Computed values

## orthorhombic TaIr5(100) surface [Cmmm], 3.9 Å thick layer
HSE12s results
mean density of states in a window of roughly ±0.2 eV centred on E_F: 0.951 states/eV per atom

## rhombohedral AuCuSn2(11-20) surface [R-3], 3.7 Å thick layer
DFT-PBEsol results
work function φ: 4.4 eV

## tetragonal TiNb2Ru3(110) surface [P4/mmm], 10.7 Å thick layer
r2SCAN+SOC results
work function φ: 4.4 eV

## hexagonal Ca3SeC3 [P-6m2]
hybrid DFT (HSE06) results
threshold energy for strong absorption (10 per micrometer): 2.773 eV
R at 589 nm: 19.13 %
real refractive index (589 nm): 2.555
absorption index k at 589 nm: 0.000
real refractive index (193 nm): 2.458
absorption index k at 193 nm: 1.196

## monoclinic ordered Cs0.5K0.5ZnSb0.75P0.25 [Cm]
PET-MAD-S 1.6 (machine-learned potential) results
formation energy from the elements: -0.5 eV atom⁻¹

## rhombohedral ordered Cd0.8Zn0.2S0.8Te0.2(11-20) surface [R3m], 8.3 Å thick layer
r2SCAN+D3(BJ) results
valence band maximum below the vacuum level: 5.9 eV

## monoclinic ScAu8Ga2(001) surface [C2/m], 19.4 Å thick layer
DFT (r2SCAN) results
remark: doubtful: it includes the strain energy of another functional's geometry
γ_surf: 0.8 J/m²

## hexagonal CaCo2In9 [P6/mmm], Fe-for-Co substitution, 1 out of 6
DFT (r2SCAN) results
lattice parameter along the a axis: 8.709 Å
length of lattice vector c: 4.163 Å
⟨d_NN⟩ (dopant site, 9-fold coordination): 2.716 Å
volumetric strain based on volume per atom: 0.063 %